PBEsol on r2SCAN geometries predicts that K diffusing by the vacancy mechanism in Hf (#194) (on the Hf sublattice, in a pair with one Hf vacancy) (remark: the same calculation in r2SCAN missed its lab check on differences between solutes) has an activation energy of diffusion with equilibrium vacancies of 2.95 eV and a diffusion activation energy at constant vacancy concentration of 0.59 eV.

HSE06-D3(BJ)//r2SCAN+rVV10 gives the reaction O-H* + O-Sn(OH)3* → (O)2Sn(OH)2* + H2O (condensation; following O-H* + SnCl4 → O-SnCl3* + HCl and then O-SnCl3* + H2O → O-SnCl2(OH)* + HCl and then O-SnCl2(OH)* + H2O → O-SnCl(OH)2* + HCl and then O-SnCl(OH)2* + H2O → O-Sn(OH)3* + HCl; the grafted Sn is bonded to one O and one OH of the surface) on hydroxylated rutile SnO2(110) with 4.7 terminal OH and 4.7 μ-OH per nm² (lateral cell area of 1.29 nm²) (remark: not checked against measurements; sensitive to the slab's thickness) an activation barrier of 0.12 eV and an overall activation energy, largest rise from any state to a later one, with desorption included of 1.26 eV.

r2SCAN+rVV10 predicts that HCl/a-Al2O3 (coverage 5.4 nm⁻², clean starting surface) (A = 1.11 nm² per surface cell) (remark: a rebuilt layer, which a real surface needn't reach; one patch of a glass that a learned potential made) has a change in the vacuum level from the unmodified surface, with potentials aligned deep in the slab of 0.79 eV.

DFT-LDA gives Si-doped polar orthorhombic Hf0.25Zr0.75O2 (Pca2₁) with Si on 3.12% of cation sites (unstressed, one Zr24Hf7SiO64 special quasi-random structure, single-domain, long axis labelled 1, positive 3 along the polarization relative to the fluorite parent phase) (remark: not checked against measurements) an e33 of -1.79 C/m², an e31 of -1.50 C/m², an e32 of -1.71 C/m², an e15 of -0.27 C/m² and an e24 of 0.90 C/m².

RPBE//rev-vdW-DF2 gives Al(CH3CH(CH2)CH3)(N(CH3)2) adsorbed on Al-terminated D023-ZrAl3(110) (remark: the same calculation in rev-vdW-DF2 missed its lab check) a reaction energy to form it from solid aluminum and gaseous CH4, NH3 and H2 of 4.46 eV.

HSE06 hybrid DFT gives a defect pair of S replacing O and Ta replacing Hf (S_O–Ta_Hf) in baddeleyite-type HfO2 (charge -1, spin 1, on the O site with 3 Hf at a mean 2.08 Å, about C1 symmetry, nucleus: Ta with 6 O at 2.14 to 2.24 Å and 1 S at 2.33 Å, part of the defect and with the most spin) (remark: transition-metal guests' couplings missed their lab check; much of the isotropic part may be the PAW potential's error; the PAW potential made test molecules' isotropic parts too large; the orbital term is left out, and may be large; the isotropic part lacks core polarization; in a test radical the isotropic part was over 25% off the all-electron value) a ¹⁸¹Ta isotropic hyperfine constant a of -377 MHz.

rev-vdW-DF2 gives the band of the C-C stretch of CH bonded to two C and Hf (the lower in wavenumber of 2 such; one mode per cell) at the reacting site before the step O-Hf(C5H5)(NMe2)(OH)* + H2O → O-Hf(C5H5)(OH)2* + HNMe2 (earlier: HfCp(NMe2)3 binds at O-H and loses NMe2 as HNMe2, then H2O replaces the grafted group's NMe2 with OH, releasing HNMe2) on α-cristobalite SiO2(101) slab bearing 4.9 single silanols (≡Si-OH) per square nanometer of surface (A_cell = 1.6 nm²) an average length of the stretching bonds of 1.422 Å.

r2SCAN meta-GGA gives C on Si's site next to Ge on Si's site in β-Si3N4 (P63/m) (in its lowest form at each charge) (remark: its two charges lie on unlike sites or axes; not checked against measurements) a transition level ε(0/-1) measured from the VBM of 3.35 eV, a pressure dependence of the (0/-1) level above E_V, d(E_T − E_V)/dP of 45 meV/GPa and a linear pressure coefficient of E_CBM − ε(0/-1) of -31 meV/GPa.

r2SCAN ΔSCF on r2SCAN+rVV10 geometries gives a C atom (in C2H6N; bonded to 3 H and N; one of 2 alike) of reacted Ta(NMe2)5 (split into C6H18N3Ta (on Si) and 2 × C2H6N (on Si)) on clean Si(100)-p(2×2) with buckled dimers (surface concentration Γ = 0.85 nm⁻²) (remark: not checked against measurements; other products may be lower) a core-level C 1s binding-energy shift relative to C bonded to 3 H and N in gaseous Ta(NMe2)5 of -0.25 eV and an initial-state part of the C 1s shift (relative to C bonded to 3 H and N in gaseous Ta(NMe2)5) of 1.38 eV.

LAK on r2SCAN geometries gives a Ga atom (with a share of the trapped electrons; neighbours O at 1.89, 1.98 and 2.02 Å; nearest metal Ga at 2.52 Å; 1.69 Å from the defect) at an O vacancy (charge 0; the missing O was bonded to 3 Ga; nearest metals Ga at 1.4 Å, Ga at 1.7 Å, Ga at 2.3 Å, Ga at 3.3 Å and Ga at 3.4 Å) in amorphous Ga2O3 (remark: such values missed their lab check; a learned potential made the glass; includes a lasting rearrangement of the glass; the sign means little, as η is near 1) a gallium-71 quadrupolar coupling C_Q of -18.9 MHz and an EFG asymmetry parameter η of 0.97.

rev-vdW-DF2 gives CNH2 adsorbed on Al-terminated Ni2Al3(10-11) a net Bader charge of the adsorbate of -2.31 e, a ΔΦ_ads at an area of 1.21 nm² per adsorbate of -0.45 eV and a highest-frequency harmonic mode of the adsorbate of 3379 cm-1.

HSE06 hybrid DFT gives interstitial Zn (Zn_i) in zincblende Si0.5Ge0.5 (an ordered alloy, charge +1, spin 1/2, about Td symmetry, nucleus: Si with 4 Ge at 2.40 Å, 4.63 Å from the atom with the most spin, mean of 12 alike) (remark: the isotropic part lacks core polarization) an isotropic hyperfine interaction with the ²⁹Si nucleus of -4.77 MHz and an A_dip(²⁹Si) (A∥ = A_iso + 2A_dip) of -1.18 MHz.

HSE06 on r2SCAN geometries predicts that an O atom (bonded to 1 Ga and 2 Zn; 3.46 Å from the defect) at interstitial H (charge -1; as H on metal; nearest metals Ga at 1.5 Å, Zn at 2.8 Å, Zn at 2.9 Å, Ga at 3.1 Å and Ga at 3.2 Å) in amorphous gallium zinc oxide with an atomic Ga:Zn ratio of 1:1 (remark: such values missed their lab check; a learned potential made the glass; usually not the lowest form at this charge) has a C_Q(¹⁷O) of 5.60 MHz.

CCSD(T) with measured sublimation enthalpies predicts that the reaction Mo(C6H6)2(g) + 8 O3(g) → Mo(s) + 12 CO2(g) + 6 H2(g) has an enthalpy of reaction at 298 K of -64.43 eV.

rev-vdW-DF2 gives Al(iPr-amd) adsorbed on Al/Cu-terminated θ-CuAl2(101) (iPr-amd: N,N'-diisopropylacetamidinate) (remark: this method missed its lab check) a reaction energy to form it from solid aluminum and gaseous CH4, NH3 and H2 of 5.00 eV.

r2SCAN with HSE06 band edges gives Mo on Zn's site in MgZnO2 (Pmc21) (an ordered alloy) (remark: an unsure finite-size correction; such peaks were too low in GaN) an emission peak energy for radiative electron capture in charge state +3 of 1.48 eV.